Calculated properties

crystal & symmetry & case & functional & result \\
\hline
Zn3V2O8 & Cmce & Hf substituting for V, 1 in 4 & r2SCAN & lattice parameter a 6.072 Å; cell parameter along the b axis 11.76 Å; c-axis length 8.326 Å; average distance from the impurity site to the 4 nearest atoms 1.962 Å; relative change in volume per atom 3.234 % \\
CaNiSb$_2$ & P4/nmm, #129 & neutral Ca-site vacancy (V$_\text{Ca}$), 32-atom simulation cell, with respect to the elemental phases & r2SCAN+rVV10 & defect formation enthalpy ΔH$_f$ 3.5 eV \\
Co$_3$Ag$_2$ & P3m1, #156 & Ni atom occupying a Co lattice site (Ni$_\text{Co}$) (site 5 of 6), with 16.7% nickel & HSE06 & M$_{tot}$ per cell 11.03 μB; maximum atom-resolved spin moment 2.235 μB \\
CaNi4Sb2 & I4/mcm & (100) surface, 7.6 Å film & PBEsol+DMFT & largest local d moment surviving at long times in the paramagnet 0.220 μB; maximum instantaneous local moment of a d shell 0.970 μB; mass enhancement m*/m 1.651 \\
Mg5Ni & P4/mmm & (101) surface, 9.0 Å film & HSE06 & calculated bandgap 0.0 eV \\
AgNi$_2$GaF$_8$ & Cmmm, #65 & - & HISS & m$_e$* 0.50 m0 \\
α-SnF$_2$ & - & - & RS-DDH & calculated max. energy gap near E$_F$ 5.221 eV; calculated HOMO-LUMO gap 5.221 eV \\
FeSi-type RuSi & - & Co atom occupying a Si lattice site (Co$_\text{Si}$), 1 in every 16 substituted & r2SCAN & lattice parameter a 4.702 Å; average distance from the impurity site to the 13 nearest atoms 2.692 Å; relative change in volume per atom -0.202 % \\